Relaxed structures from a DFT study of interstitial B at the coincidence interface of NiAl(110) with O-terminated α-quartz SiO2(0001)

They can include metastable forms and reference structures, such as a clean host or a free molecule. Learned potentials proposed many of the starting structures, and made any amorphous part.

A periodic cell (Al92BNi92O96Si40), relaxed in r2SCAN with the first 54 atoms held:
321
Lattice="8.5906 0 0 0 20.2483 0 -0.2055 -1.1179 22.9978" pbc="T T T"
Al 0.323 1.729 0.011
Al 5.979 9.548 0.025
Al 0.394 13.598 -0.001
Ni 4.376 11.595 0.145
Ni 4.623 15.631 0.084
Ni 7.573 15.771 0.084
Al 6.074 5.73 0.183
Ni 1.766 19.882 0.2
Ni 4.412 19.917 0.238
Ni 7.407 20.069 0.189
Ni 7.306 3.6 0.286
Ni 2.131 4.267 0.263
Ni 1.568 7.398 0.301
Ni 7.726 11.599 0.334
Ni 4.506 3.777 0.377
Ni 7.671 7.635 0.387
Ni 3.167 9.546 0.438
Ni 1.755 11.624 0.533
O 2.204 10.683 20.132
Si 1.721 12.199 20.113
Si 6.151 -0.818 20.418
Si 1.805 7.101 20.401
Si 5.924 9.851 20.381
Si 6.051 14.707 20.443
Si 1.688 17.089 20.406
Si 5.831 4.633 20.533
Si 1.35 2.234 20.606
O 5.475 0.411 21.19
O 1.165 8.38 21.202
O 6.087 8.532 21.294
O 2.344 15.921 21.348
O 1.01 3.581 21.419
O 5.422 11.062 21.354
O 6.557 13.489 21.383
O 5.229 15.69 21.448
O 6.41 18.176 21.432
O 2.326 6.003 21.451
Al 2.36 9.73 21.535
O 0.728 17.831 21.503
O 6.87 3.853 21.569
O 1.46 12.817 21.64
O 1.416 0.973 21.668
O 4.889 5.296 21.715
Al -0.101 4.444 22.546
Al 3.287 5 22.596
Al 5.874 12.322 22.563
Al 5.809 16.915 22.613
Al 5.644 0.659 22.918
Al 0.334 8.46 22.94
Al 3.006 16.685 22.894
Al 0.069 16.781 22.876
Al 2.833 0.674 22.972
Al 2.891 12.56 22.989
Ni 1.487 14.754 22.977
Ni 4.695 13.715 1.83
Ni 4.661 17.775 1.837
Ni 7.376 17.795 1.771
Ni 7.428 13.721 1.915
Al 3.174 15.727 1.941
Ni 1.735 17.75 1.898
Ni 1.722 1.534 2.045
Ni 7.423 1.635 1.988
Al 0.366 3.642 2.017
Al 0.33 15.714 1.968
Al 6.058 15.739 1.976
Al 0.268 19.798 2.038
Al 6.003 19.84 2.049
Ni 4.565 1.591 2.051
Ni 7.554 5.638 2.065
Ni 4.501 5.659 2.068
Al 6.014 7.633 2.09
Al 3.204 7.721 2.05
Ni 7.482 9.651 2.054
Al 6.048 11.693 2.062
Ni 1.759 13.686 2.099
Al 3.123 19.784 2.114
Al 3.115 3.573 2.231
Al 6.002 3.644 2.186
Ni 1.772 5.689 2.182
Ni 4.729 9.689 2.186
Al 3.27 11.661 2.245
Al 0.369 7.676 2.27
Ni 1.687 9.698 2.304
Al 0.284 11.695 2.315
Al 0.273 17.732 3.917
Al 3.185 17.731 3.937
Al 6.038 13.712 4.043
Ni 1.753 15.713 3.955
Ni 4.621 15.728 3.982
Ni 7.461 15.713 3.998
Al 6.04 17.744 3.956
Ni 4.603 19.753 4.039
Ni 7.456 19.767 4.044
Al 3.142 1.537 4.097
Al 0.282 1.554 4.053
Al 6.033 1.553 4.065
Ni 1.689 3.577 4.136
Ni 4.587 3.573 4.126
Ni 7.498 3.587 4.072
Al 0.321 5.611 4.143
Al 6.033 5.601 4.111
Ni 4.612 7.621 4.085
Ni 7.442 7.603 4.118
Al 0.302 13.712 4.111
Al 3.219 13.708 4.08
Ni 1.688 19.773 4.06
Al 3.171 5.61 4.162
Ni 1.809 7.644 4.166
Al 6.074 9.648 4.154
Al 0.29 9.658 4.212
Al 3.218 9.658 4.188
Ni 1.779 11.68 4.227
Ni 4.672 11.681 4.204
Ni 7.425 11.704 4.213
Ni 1.726 17.743 5.889
Al 0.36 15.689 6.042
Al 3.139 15.696 6.035
Al 6.04 15.7 6.045
Ni 4.574 17.729 5.995
Ni 7.489 17.704 5.979
Al 6.029 19.737 6.048
Ni 1.695 1.53 6.121
Ni 4.605 1.531 6.07
Ni 7.465 1.514 6.093
Al 0.288 3.565 6.136
Al 3.156 3.555 6.114
Al 6.048 3.554 6.109
Al 0.323 7.61 6.146
Al 6.03 7.585 6.148
Ni 4.625 13.691 6.149
Al 0.292 19.749 6.077
Al 3.145 19.757 6.053
Ni 1.737 5.599 6.182
Ni 4.601 5.561 6.17
Ni 7.485 5.584 6.16
Al 3.206 7.602 6.164
Ni 1.76 9.647 6.196
Ni 4.653 9.626 6.194
Ni 7.458 9.624 6.17
Al 0.296 11.66 6.231
Al 3.222 11.657 6.205
Al 6.061 11.679 6.245
Ni 1.773 13.643 6.159
Ni 7.466 13.69 6.166
Al 0.357 17.706 7.944
Al 3.165 1.503 8.047
Al 6.024 1.462 8.047
Ni 4.498 15.725 8.025
Ni 7.593 15.693 8.027
Al 3.087 17.725 7.957
Al 6.037 17.692 7.959
Ni 4.559 19.711 8.041
Al 0.273 1.499 8.12
Ni 1.742 3.529 8.102
Ni 4.585 3.539 8.12
Ni 7.46 3.536 8.137
Al 6.072 5.56 8.139
Ni 1.795 7.591 8.141
Ni 7.47 7.578 8.114
Al 3.227 9.607 8.148
Ni 7.462 19.718 8.091
Al 3.154 5.546 8.205
Al 0.313 5.59 8.227
Ni 4.59 7.555 8.205
Al 0.29 9.622 8.15
Al 6.075 9.615 8.171
Ni 1.81 11.656 8.228
Al 0.366 13.653 8.15
Al 3.225 13.66 8.194
Al 5.973 13.759 8.243
Ni 1.721 19.748 8.157
Ni 4.643 11.637 8.262
Ni 1.781 15.64 8.288
Ni 7.396 11.689 8.379
Ni 4.559 17.689 9.757
Ni 7.487 17.75 9.784
Ni 1.799 1.414 9.942
Ni 4.607 1.472 9.929
Ni 7.519 13.757 9.94
Ni 6.085 15.774 9.851
Ni 7.33 1.524 9.994
Ni 4.671 9.571 10.022
Ni 1.745 9.684 9.965
Ni 1.669 17.767 9.952
Al 0.332 3.416 10.126
Al 5.988 3.517 10.109
Ni 4.683 5.568 10.075
Ni 0.365 7.548 10.087
Ni 7.514 9.513 10.059
Ni 1.789 13.592 10.092
Ni 1.738 5.399 10.216
Ni 7.469 5.517 10.155
Al 6.105 7.601 10.163
Ni 5.949 19.649 10.163
Al 0.093 -0.452 10.341
Al 3.213 3.446 10.254
Al 3.263 11.568 10.348
Al 0.315 11.666 10.349
Al 0.257 15.795 10.327
Al 3.292 15.759 10.333
Al 3.08 7.536 10.424
Al 3.315 19.67 10.449
Al 6.062 11.627 10.613
O 4.57 12.3 11.633
O 3.177 14.505 11.637
Al 6.008 17.469 11.656
O 7.62 11.459 11.787
Al 5.638 0.905 12.025
B 1.882 4.545 11.996
Al 1.132 8.67 11.964
O 0.226 15.314 12.045
O 3.078 3.765 12.22
Al 5.569 5.591 12.245
Al 1.371 18.358 12.176
O 0.331 -0.432 12.332
O 2.791 7.997 12.314
O 7.329 5.61 12.371
O 2.948 19.197 12.486
Si 3.958 13.485 12.645
O 7.133 1.464 12.728
O 4.631 17.157 12.713
O 7.257 17.366 12.869
O 4.492 1.723 13.048
O 1.104 4.576 13.105
O 5.035 6.911 13.205
O 0.503 9.639 13.21
Si 8.226 16.172 13.24
Si 8.111 10.895 13.273
Si 8.31 0.653 13.411
Si 4.051 18.443 13.423
Si 3.934 3.109 13.477
Si 8.386 5.422 13.547
O 5.147 14.248 13.47
Si 3.821 7.853 13.584
O 2.944 12.73 13.698
O 1.005 17.238 13.681
O 5.269 19.518 13.718
O 5.15 4.254 13.763
O 0.844 1.695 13.94
O 6.77 10.457 14.033
O 0.342 12.117 13.961
O 0.388 6.808 14.143
O 4.39 9.3 14.053
O 7.564 15.193 14.357
O 7.69 -0.175 14.685
O 7.624 4.594 14.717
Si 1.768 12.249 14.732
O 3.025 3 14.79
O 2.959 7.196 14.786
Si 6.094 14.581 14.763
O 3.292 17.993 14.787
Si 5.695 9.68 14.934
Si 6.187 -0.612 15.086
Si 1.834 17.406 15.13
Si 1.745 2.093 15.218
Si 6.093 4.421 15.172
Si 1.462 7.034 15.354
O 2.057 10.835 15.482
O 6.268 13.179 15.544
O 6.279 8.318 15.602
O 1.777 15.933 15.696
O 5.435 15.665 15.781
O 6.159 18.214 15.808
O 2.209 0.689 15.854
O 1.605 13.348 15.897
O 5.465 0.494 16.007
O 5.941 3.077 16.009
O 5.616 5.725 15.975
O 1.023 8.394 16.078
O 5.303 10.725 16.092
O 1.145 18.474 16.103
O 0.991 3.024 16.302
O 1.48 5.718 16.292
Si 1.585 9.802 16.645
Si 5.987 7.15 16.679
Si 5.713 12.167 16.68
Si 1.598 14.71 16.73
Si 5.749 16.949 16.725
Si 1.691 -0.445 16.876
Si 5.617 1.791 16.94
Si 1.263 4.372 17.161
O 4.358 12.732 17.339
O 2.877 9.444 17.529
O 0.367 10.419 17.507
O 0.195 14.823 17.524
O 7.337 6.951 17.557
O 4.72 7.538 17.59
O 4.396 17.239 17.571
O 0.432 0.118 17.682
O 4.228 2.097 17.702
O 2.861 14.822 17.723
O 7.027 16.734 17.692
O 2.955 -0.81 17.789
O 6.867 12.021 17.784
O 6.798 1.532 17.993
O -0.099 4.592 18.019
O 2.596 4.167 18.082
Si 3.857 8.59 18.464
Si 3.833 13.766 18.453
Si 8.132 15.913 18.53
Si 8.022 11.215 18.557
Si 3.87 18.387 18.597
Si 8.025 0.799 18.734
Si 7.945 5.967 18.686
Si 3.62 3.119 18.789
O 0.791 16.776 19.091
O 4.833 9.618 19.212
O 5.114 14.42 19.161
O 5.209 19.061 19.156
O 0.345 12.34 19.291
O 0.634 6.597 19.419
O 0.205 1.972 19.52
O 4.879 3.852 19.505
O 3.038 7.707 19.552
O 7.336 10.227 19.639
O 2.94 13.079 19.58
O 6.734 5.666 19.711
O 7.563 -0.351 19.759
O 7.42 15.318 19.839
O 2.977 17.884 19.837
O 2.798 2.296 19.899

A slab (Al92BNi92O96Si40, net moment 1.6 μB), relaxed in r2SCAN with the first 54 atoms held:
321
Lattice="8.5906 0 0 0 20.2483 0 0 0 36.5" pbc="T T F"
Si 1.721 12.199 15.049
O 2.204 10.683 15.067
Si 1.805 7.101 15.336
Si 5.924 9.851 15.316
Si 1.688 17.089 15.341
Si 6.051 14.707 15.378
Si 6.151 19.43 15.353
Si 1.35 2.234 15.541
Si 5.831 4.633 15.468
O 5.475 0.411 16.125
O 1.165 8.38 16.137
O 6.087 8.532 16.229
O 5.422 11.062 16.289
O 6.557 13.489 16.318
O 2.344 15.921 16.283
O 1.01 3.581 16.354
O 2.326 6.003 16.386
O 5.229 15.69 16.383
O 0.728 17.831 16.438
O 6.41 18.176 16.367
O 6.87 3.853 16.504
Al 2.36 9.73 16.47
O 1.416 0.973 16.603
O 4.889 5.296 16.65
O 1.46 12.817 16.575
Al 8.49 4.444 17.481
Al 3.287 5 17.531
Al 5.874 12.322 17.498
Al 5.809 16.915 17.548
Al 3.006 16.685 17.829
Al 0.069 16.781 17.811
Al 0.117 0.612 17.944
Al 2.833 0.674 17.907
Al 5.644 0.659 17.853
Al 0.334 8.46 17.875
Al 0.188 12.48 17.932
Al 2.891 12.56 17.924
Ni 1.487 14.754 17.912
Al 5.774 8.43 17.958
Ni 4.417 14.513 18.017
Ni 7.367 14.653 18.017
Al 5.869 4.613 18.116
Ni 4.17 10.477 18.078
Ni 1.561 18.764 18.133
Ni 7.201 18.951 18.122
Ni 7.101 2.482 18.219
Ni 1.925 3.15 18.195
Ni 1.363 6.28 18.234
Ni 4.206 18.799 18.171
Ni 4.3 2.659 18.31
Ni 7.466 6.517 18.319
Ni 7.521 10.481 18.267
Ni 2.962 8.428 18.371
Ni 1.549 10.507 18.466
O 3.619 18.618 6.503
O 4.514 12.817 6.594
O 8.094 16.005 6.605
O 0.291 10.148 6.721
O 0.01 0.393 6.843
O 4.612 2.854 6.845
O 8.557 5.292 6.85
O 4.348 7.27 6.87
O 5.251 11.876 7.678
O 0.922 4.362 7.766
O 5.014 16.924 7.787
O 0.912 19.724 7.817
O 5.272 1.83 7.906
O 0.965 9.303 7.919
Si 7.527 16.323 8.05
Si 3.849 18.122 8.016
O 5.217 6.63 8.069
Si 4.05 12.869 8.143
Si 8.335 10.337 8.233
O 6.293 17.476 8.17
Si 8.288 0.369 8.43
Si 4.066 2.82 8.366
Si 8.296 5.2 8.44
Si 3.971 7.627 8.402
O 2.628 12.287 8.579
O 6.916 9.771 8.678
O 6.962 14.954 8.742
O 2.581 17.401 8.699
O 2.621 2.279 8.757
O 7.056 4.423 9.072
O 2.669 7.04 9.105
O 4.365 9.041 9.065
O 0.115 11.643 9.106
O 4.423 14.099 9.107
O 8.554 17.044 9.089
O 4.404 19.228 9.07
O 7.016 19.92 9.057
O 0.129 1.6 9.385
O 4.447 3.979 9.424
O 0.092 6.423 9.422
Si 5.734 9.573 9.749
Si 1.529 12.128 9.747
Si 5.807 14.618 9.795
Si 1.383 17.335 9.763
Si 5.695 19.638 9.929
Si 1.565 2.074 9.953
Si 5.846 4.386 10.13
Si 1.427 6.998 10.13
O 5.403 10.953 10.513
O 1.347 13.518 10.525
O 1.288 18.725 10.611
O 5.352 0.792 10.682
O 1.101 8.477 10.689
O 5.47 15.913 10.69
O 1.327 3.461 10.762
O 5.668 5.838 10.816
O 6.233 8.461 10.813
O 2.007 10.987 10.79
O 6.307 13.432 10.78
O 1.712 16.149 10.815
O 2.147 0.959 10.963
O 6 18.515 11.057
O 6.157 3.274 11.268
O 1.823 5.999 11.357
Si 1.655 9.666 11.636
Si 5.829 12.111 11.555
Si 1.588 14.736 11.551
Si 6.063 7.13 11.69
Si 5.788 17.074 11.746
Si 1.777 19.814 11.689
Si 5.725 1.824 11.849
Si 1.515 4.524 11.953
O 3.014 9.156 12.33
O 2.977 14.537 12.372
O 7.461 6.893 12.469
O 7.064 11.631 12.461
O 4.531 12.422 12.475
O 0.285 14.746 12.535
O 3.07 19.316 12.512
O 7.15 16.767 12.577
O 4.381 2.006 12.743
O 0.517 10.003 12.728
O 4.487 17.106 12.73
O 0.581 20.116 12.73
O 6.929 1.28 12.767
O 0.125 4.592 12.815
O 4.872 7.339 12.763
O 2.749 4.113 12.926
Si 3.886 13.626 13.338
Si 3.948 8.472 13.431
Si 8.174 15.881 13.443
Si 8.122 11.024 13.493
Si 3.876 18.369 13.533
Si 8.121 0.66 13.641
Si 8.047 5.869 13.561
Si 3.683 3.058 13.719
O 0.822 16.733 14.042
O 4.851 9.607 14.132
O 5.102 14.36 14.113
O 5.176 19.108 14.118
O 0.358 12.251 14.18
O 0.23 1.899 14.435
O 0.664 6.549 14.374
O 4.874 3.826 14.5
O 2.901 13.115 14.499
O 6.825 5.527 14.576
O 3.068 7.731 14.569
O 7.354 10.218 14.66
O 7.587 19.859 14.744
O 2.796 2.309 14.84
O 7.402 15.331 14.755
O 2.925 17.975 14.787
Ni 7.177 16.689 19.719
Ni 4.481 12.617 19.765
Ni 7.213 12.615 19.828
Ni 1.524 16.649 19.85
Ni 4.454 16.68 19.78
Ni 7.224 0.531 19.929
Al 0.119 14.619 19.904
Al 2.964 14.635 19.871
Al 5.851 14.644 19.9
Ni 1.516 0.438 19.991
Ni 4.362 0.491 19.998
Al 0.159 2.538 19.964
Ni 7.339 4.527 20.023
Ni 4.301 4.554 20.012
Al 5.812 6.528 20.035
Al 2.99 6.611 20.001
Ni 7.272 8.546 19.996
Al 5.835 10.588 19.982
Ni 1.551 12.59 20.021
Al 0.062 18.698 19.987
Al 5.802 18.742 19.991
Al 5.796 2.541 20.131
Ni 1.558 4.576 20.135
Ni 4.517 8.579 20.124
Al 2.919 18.689 20.058
Al 2.914 2.477 20.178
Al 0.157 6.569 20.215
Ni 1.478 8.594 20.243
Al 0.074 10.595 20.238
Al 3.063 10.559 20.168
Ni 1.545 14.634 21.887
Ni 7.238 14.638 21.921
Ni 4.416 14.653 21.893
Al 0.066 16.651 21.9
Al 2.978 16.652 21.905
Al 5.835 16.668 21.912
Al 0.077 0.472 22.01
Al 5.828 0.472 22.028
Ni 7.283 2.497 22.032
Ni 4.407 6.537 22.038
Al 0.075 12.635 22.015
Al 3.018 12.631 21.995
Al 5.817 12.631 21.958
Ni 1.487 18.674 22.014
Ni 4.407 18.673 21.994
Ni 7.246 18.687 22.01
Al 2.949 0.457 22.054
Ni 1.488 2.496 22.096
Ni 4.393 2.493 22.095
Al 0.106 4.525 22.11
Al 2.97 4.526 22.114
Al 5.83 4.519 22.064
Ni 7.231 6.524 22.089
Ni 1.59 6.555 22.129
Al 2.998 8.568 22.127
Al 5.859 8.559 22.102
Ni 1.572 10.607 22.132
Ni 4.451 10.591 22.117
Ni 7.196 10.615 22.111
Al 0.075 8.57 22.151
Al 0.101 14.638 23.947
Al 2.969 14.643 23.945
Ni 1.535 16.66 23.907
Ni 1.56 12.609 24.023
Al 5.816 14.65 23.962
Ni 4.405 16.682 23.974
Ni 7.233 16.665 23.999
Al 0.093 18.695 24.024
Al 2.95 18.698 24.007
Al 5.825 18.692 24.03
Ni 1.513 0.491 24.054
Ni 4.41 0.478 24.062
Ni 7.252 0.486 24.071
Al 0.087 2.513 24.107
Al 2.965 2.499 24.103
Al 5.842 2.494 24.106
Ni 1.542 4.533 24.134
Ni 4.423 4.501 24.12
Ni 7.247 4.535 24.139
Al 0.101 6.547 24.118
Al 3.008 6.541 24.125
Al 5.822 6.542 24.129
Ni 4.408 8.568 24.13
Ni 7.26 8.575 24.136
Al 0.093 10.6 24.089
Al 2.978 10.594 24.111
Al 5.827 10.602 24.131
Ni 4.409 12.614 24.099
Ni 7.214 12.617 24.051
Ni 1.538 8.574 24.154
Ni 7.284 14.666 25.948
Al 0.176 16.655 25.927
Al 0.091 12.627 25.992
Ni 1.543 14.614 25.97
Ni 4.346 14.675 25.957
Al 2.913 16.669 25.961
Ni 4.338 18.688 26.006
Ni 7.293 18.657 26.031
Al 5.832 0.408 26.106
Al 0.108 0.471 26.065
Al 2.96 0.474 26.054
Ni 1.541 2.497 26.108
Ni 4.413 2.48 26.145
Ni 7.257 2.496 26.14
Al 0.115 4.539 26.142
Al 2.994 4.509 26.142
Ni 1.59 6.549 26.089
Ni 7.241 6.562 26.123
Al 5.806 8.585 26.126
Ni 1.507 10.588 26.105
Ni 4.387 10.604 26.099
Ni 7.265 10.61 26.096
Al 2.987 12.609 26.119
Al 5.784 16.655 26.09
Ni 1.538 18.71 26.057
Al 5.827 4.526 26.184
Ni 4.401 6.553 26.177
Al 0.105 8.538 26.172
Al 2.96 8.581 26.16
Al 5.773 12.701 26.202
Ni 1.467 12.627 27.928
Ni 7.342 12.611 27.939
Ni 4.183 16.568 27.946
Ni 7.458 16.65 27.855
Ni 1.577 0.428 27.988
Ni 4.37 0.455 28.031
Ni 7.274 0.466 28.028
Ni 1.572 4.442 28.04
Ni 7.221 8.695 28.049
Ni 5.871 14.745 27.955
Ni 1.491 16.67 28.032
Ni 5.784 18.515 27.964
Ni 7.343 4.396 28.141
Ni 0.162 6.401 28.055
Ni 4.369 8.686 28.069
Al 5.827 10.663 28.147
Al 0.071 14.586 28.061
Al 2.974 14.561 28.08
Al 0.072 18.753 28.102
Al 0.144 2.406 28.206
Al 2.972 2.458 28.233
Al 5.82 2.455 28.225
Ni 4.371 4.534 28.175
Al 2.9 6.57 28.245
Al 5.827 6.682 28.214
Ni 1.482 8.582 28.152
Al 0.098 10.646 28.246
Al 2.908 10.641 28.172
Al 3.036 18.662 28.166
B 7.602 5.808 29.503
Al 5.861 16.709 29.573
Al 5.847 19.943 29.718
Al 8.443 7.819 29.817
Al 5.848 4.677 30.012
Al 8.586 16.671 29.954

A slab (Al92BNi92O96Si40, net moment 2.1 μB), relaxed in r2SCAN with the first 54 atoms held:
321
Lattice="8.5906 0 0 0 20.2483 0 0 0 36.5" pbc="T T F"
Si 1.721 12.199 15.049
O 2.204 10.683 15.067
Si 1.805 7.101 15.336
Si 5.924 9.851 15.316
Si 1.688 17.089 15.341
Si 6.051 14.707 15.378
Si 6.151 19.43 15.353
Si 1.35 2.234 15.541
Si 5.831 4.633 15.468
O 5.475 0.411 16.125
O 1.165 8.38 16.137
O 6.087 8.532 16.229
O 5.422 11.062 16.289
O 6.557 13.489 16.318
O 2.344 15.921 16.283
O 1.01 3.581 16.354
O 2.326 6.003 16.386
O 5.229 15.69 16.383
O 0.728 17.831 16.438
O 6.41 18.176 16.367
O 6.87 3.853 16.504
Al 2.36 9.73 16.47
O 1.416 0.973 16.603
O 4.889 5.296 16.65
O 1.46 12.817 16.575
Al 8.49 4.444 17.481
Al 3.287 5 17.531
Al 5.874 12.322 17.498
Al 5.809 16.915 17.548
Al 3.006 16.685 17.829
Al 0.069 16.781 17.811
Al 0.117 0.612 17.944
Al 2.833 0.674 17.907
Al 5.644 0.659 17.853
Al 0.334 8.46 17.875
Al 0.188 12.48 17.932
Al 2.891 12.56 17.924
Ni 1.487 14.754 17.912
Al 5.774 8.43 17.958
Ni 4.417 14.513 18.017
Ni 7.367 14.653 18.017
Al 5.869 4.613 18.116
Ni 4.17 10.477 18.078
Ni 1.561 18.764 18.133
Ni 7.201 18.951 18.122
Ni 7.101 2.482 18.219
Ni 1.925 3.15 18.195
Ni 1.363 6.28 18.234
Ni 4.206 18.799 18.171
Ni 4.3 2.659 18.31
Ni 7.466 6.517 18.319
Ni 7.521 10.481 18.267
Ni 2.962 8.428 18.371
Ni 1.549 10.507 18.466
O 3.62 18.617 6.503
O 4.514 12.818 6.594
O 8.095 16.004 6.606
O 0.291 10.149 6.721
O 0.008 0.394 6.843
O 4.613 2.854 6.845
O 8.557 5.292 6.85
O 4.348 7.27 6.87
O 5.251 11.876 7.678
O 0.922 4.362 7.766
O 5.014 16.924 7.787
O 0.911 19.724 7.816
O 5.272 1.829 7.907
O 0.965 9.303 7.918
Si 7.527 16.323 8.05
Si 3.849 18.122 8.016
O 5.217 6.63 8.069
Si 4.05 12.869 8.143
Si 8.335 10.337 8.232
O 6.293 17.476 8.17
Si 8.287 0.369 8.429
Si 4.066 2.82 8.366
Si 8.296 5.2 8.44
Si 3.971 7.627 8.402
O 2.628 12.287 8.579
O 6.916 9.771 8.677
O 6.961 14.954 8.742
O 2.58 17.402 8.698
O 2.621 2.279 8.757
O 7.056 4.423 9.072
O 2.669 7.04 9.105
O 4.365 9.041 9.066
O 0.115 11.643 9.105
O 4.423 14.099 9.107
O 8.553 17.044 9.089
O 4.403 19.228 9.07
O 7.015 19.92 9.058
O 0.129 1.6 9.385
O 4.447 3.979 9.424
O 0.092 6.423 9.422
Si 5.734 9.573 9.749
Si 1.529 12.128 9.747
Si 5.807 14.618 9.795
Si 1.383 17.335 9.763
Si 5.695 19.638 9.929
Si 1.565 2.074 9.953
Si 5.846 4.386 10.13
Si 1.427 6.998 10.13
O 5.404 10.953 10.512
O 1.347 13.518 10.525
O 1.288 18.725 10.611
O 5.352 0.792 10.682
O 1.101 8.476 10.689
O 5.47 15.913 10.69
O 1.327 3.461 10.763
O 5.669 5.838 10.816
O 6.234 8.461 10.814
O 2.007 10.986 10.79
O 6.307 13.432 10.78
O 1.712 16.149 10.815
O 2.147 0.959 10.963
O 6 18.515 11.058
O 6.157 3.275 11.268
O 1.823 5.999 11.357
Si 1.655 9.666 11.636
Si 5.829 12.111 11.555
Si 1.588 14.736 11.551
Si 6.063 7.13 11.69
Si 5.788 17.074 11.746
Si 1.777 19.813 11.689
Si 5.725 1.824 11.849
Si 1.515 4.524 11.953
O 3.014 9.156 12.33
O 2.977 14.537 12.372
O 7.461 6.893 12.469
O 7.064 11.631 12.46
O 4.531 12.422 12.476
O 0.285 14.746 12.534
O 3.07 19.316 12.513
O 7.15 16.767 12.577
O 4.381 2.006 12.743
O 0.517 10.003 12.728
O 4.487 17.106 12.73
O 0.58 20.116 12.729
O 6.928 1.28 12.767
O 0.125 4.592 12.815
O 4.872 7.339 12.763
O 2.749 4.113 12.926
Si 3.886 13.626 13.338
Si 3.948 8.472 13.431
Si 8.174 15.881 13.443
Si 8.122 11.024 13.493
Si 3.876 18.369 13.533
Si 8.121 0.66 13.641
Si 8.047 5.869 13.561
Si 3.683 3.058 13.72
O 0.822 16.733 14.042
O 4.851 9.607 14.132
O 5.102 14.36 14.113
O 5.176 19.108 14.118
O 0.358 12.251 14.18
O 0.23 1.899 14.435
O 0.664 6.548 14.374
O 4.874 3.827 14.499
O 2.901 13.115 14.5
O 6.825 5.527 14.576
O 3.068 7.731 14.569
O 7.354 10.218 14.66
O 7.588 19.859 14.744
O 2.796 2.309 14.84
O 7.402 15.331 14.755
O 2.925 17.975 14.787
Ni 7.176 16.688 19.717
Ni 4.482 12.613 19.768
Ni 7.212 12.613 19.827
Ni 1.525 16.65 19.846
Ni 4.455 16.677 19.776
Ni 7.223 0.532 19.927
Al 0.12 14.619 19.902
Al 2.966 14.635 19.872
Al 5.851 14.644 19.901
Ni 1.517 0.432 19.985
Ni 4.359 0.493 19.994
Al 0.162 2.54 19.954
Ni 7.34 4.526 20.028
Ni 4.3 4.553 20.02
Al 5.814 6.527 20.042
Al 2.99 6.611 20.008
Ni 7.272 8.547 19.997
Al 5.836 10.586 19.98
Ni 1.553 12.591 20.023
Al 0.061 18.696 19.987
Al 5.801 18.742 19.994
Al 5.795 2.544 20.13
Ni 1.556 4.579 20.139
Ni 4.519 8.577 20.128
Al 2.921 18.687 20.058
Al 2.91 2.478 20.171
Al 0.154 6.569 20.219
Ni 1.478 8.591 20.245
Al 0.077 10.594 20.238
Al 3.062 10.555 20.168
Ni 1.546 14.632 21.887
Ni 7.24 14.642 21.92
Ni 4.419 14.658 21.895
Al 0.064 16.652 21.894
Al 2.982 16.653 21.901
Al 5.835 16.677 21.912
Al 0.089 0.471 22.004
Al 2.935 0.458 22.05
Al 5.824 0.477 22.018
Ni 7.303 2.496 22.011
Al 0.078 12.637 22.013
Al 3.022 12.632 21.994
Al 5.82 12.636 21.955
Ni 1.487 18.671 22.015
Ni 4.402 18.689 22.006
Ni 7.25 18.701 22.019
Ni 1.485 2.495 22.082
Ni 4.37 2.499 22.081
Al 0.112 4.53 22.123
Al 2.954 4.532 22.126
Al 5.832 4.519 22.071
Ni 4.409 6.533 22.058
Ni 7.232 6.52 22.104
Ni 1.586 6.562 22.14
Al 3.003 8.569 22.13
Al 5.864 8.559 22.106
Ni 1.573 10.606 22.135
Ni 4.458 10.597 22.108
Ni 7.199 10.624 22.105
Al 0.073 8.573 22.154
Al 0.102 14.639 23.947
Al 2.972 14.644 23.945
Ni 1.534 16.647 23.891
Ni 4.382 0.474 24.038
Ni 7.276 0.475 24.036
Al 5.85 2.493 24.033
Ni 1.564 12.609 24.022
Ni 7.216 12.631 24.043
Al 5.82 14.66 23.961
Ni 4.402 16.688 23.976
Ni 7.24 16.673 24
Al 0.104 18.694 24.027
Al 2.937 18.696 24.01
Al 5.825 18.695 24.028
Ni 1.512 0.487 24.081
Al 0.107 2.518 24.106
Al 2.932 2.505 24.098
Ni 4.402 4.505 24.119
Al 3 6.548 24.143
Al 5.822 6.54 24.149
Al 0.097 6.555 24.133
Ni 1.539 8.588 24.148
Ni 4.423 8.566 24.133
Al 0.092 10.605 24.092
Al 2.992 10.601 24.105
Al 5.836 10.607 24.126
Ni 4.422 12.623 24.093
Ni 7.271 4.54 24.162
Ni 1.527 4.556 24.187
Ni 7.257 8.571 24.153
Al 0.185 16.664 25.925
Al 5.832 0.399 26.031
Ni 4.446 2.46 26.011
Ni 7.219 2.492 26.036
Al 0.094 12.63 25.99
Ni 1.544 14.622 25.969
Ni 4.35 14.685 25.954
Ni 7.289 14.673 25.951
Al 2.907 16.677 25.96
Ni 4.316 18.697 25.997
Ni 7.316 18.668 26.029
Al 0.112 0.496 26.102
Al 2.95 0.486 26.105
Ni 1.536 2.505 26.147
Al 5.8 4.535 26.138
Ni 1.568 6.578 26.097
Al 2.984 8.594 26.135
Al 5.821 8.581 26.148
Ni 1.526 10.603 26.094
Ni 4.412 10.613 26.093
Ni 7.264 10.613 26.101
Al 2.998 12.621 26.11
Al 5.785 16.663 26.082
Ni 1.534 18.739 26.086
Al 2.96 4.515 26.191
Ni 7.254 6.547 26.169
Ni 4.376 6.559 26.211
Al 0.107 8.555 26.172
Al 5.78 12.71 26.207
Al 0.139 4.547 26.253
Ni 7.459 16.652 27.848
Ni 1.479 12.643 27.921
Ni 7.353 12.614 27.941
Ni 4.181 16.582 27.946
Ni 5.786 18.489 27.919
Ni 4.489 0.392 28.016
Ni 7.178 0.423 27.992
Ni 5.871 14.763 27.957
Ni 1.492 16.703 28.034
Al 3.316 2.477 28.121
Al 5.833 2.477 28.108
Ni 7.142 4.581 28.11
Ni 0.214 6.385 28.104
Ni 1.56 8.632 28.086
Ni 7.274 8.643 28.09
Ni 4.369 8.679 28.073
Al 0.077 14.599 28.069
Al 2.977 14.575 28.078
Al 0.088 18.789 28.102
Ni 1.561 0.662 28.166
Al 8.372 2.502 28.154
Ni 4.415 4.656 28.167
Al 5.87 6.703 28.245
Al 5.854 10.637 28.153
Al 0.119 10.655 28.217
Al 2.948 10.682 28.161
Al 3.019 18.69 28.151
Ni 1.615 4.199 28.301
Al 2.821 6.551 28.267
B 1.558 2.393 29.096
Al 5.863 16.733 29.585
Al 0.107 7.91 29.781
Al 5.924 19.763 29.773
Al 8.572 16.727 29.946
Al 5.834 4.577 30.03
